DFT results

Q: What does r2SCAN molecular dynamics give for one impact of a neutral 35 eV Ar atom on amorphous Al2O3 with fluorine, reconstructed (incident along the normal, aimed at a point 0.1 Å from the highest atom, which is F, on a line that passes 0.07 Å from F 1.3 Å above the top and 0.98 Å from Al at the top, slab at 0 K) (remark: not checked against measurements; one trajectory, not a mean; a learned potential made the glass)?
A: The number of bonds of the slab remaining broken among retained atoms, after relaxation is 2 and the count of newly formed bonds among the remaining slab atoms after relaxation is 3.